DFT results

CoPt5Ni4 in P4/mmm by GGA-PBEsol => near-Fermi-level density of states (DOS, window half-width ≈ 0.4 eV) 1.401 states/eV per atom, degree of spin polarisation around EF -36.89 %, modulus of rigidity (Hill average) 109.6 GPa, Young's modulus E in the Hill approximation 287.0 GPa, elastic constant C11 434.9 GPa, elastic constant C12 144.5 GPa